Compound, Space group, Theory, Formation energy [eV/atom]
SnAu6Mn, C2/m, DFT-r2SCAN, -0.11
Ga4Pd3NiLa2, P-4m2, DFT-r2SCAN, -0.78
Pd7Ga3, C2/m, DFT-r2SCAN, -0.59
Ca6TeS4, Cmcm, r²SCAN+rVV10, -2.07
BaSrPt4, F-43m, DFT-r2SCAN, -0.89
Rh5FeSc6, Immm, DFT-r2SCAN, -0.87
Sc2Cr2Co15, R-3m, DFT-r2SCAN, -0.02
AsTe, P-1, r²SCAN+rVV10, 0.08
ZnY5Te4, I4/m, r²SCAN+rVV10, -1.35
Pd4Cu3SrO12, Im-3, DFT-r2SCAN, -0.86
NaBeSb, P63/mmc, DFT-r2SCAN, -0.30
Hg2CuKBr6, P1, r²SCAN+rVV10, -0.75
Rb2Np3O14Te2, P-1, r²SCAN+U, -2.38
Ru5Zr2ScSi2, P4/mbm, DFT-r2SCAN, -0.77
MoRb2O2F4, Cmc21, DFT-r2SCAN, -2.79
Zn3TaZr4, P4/mmm, DFT-r2SCAN, -0.19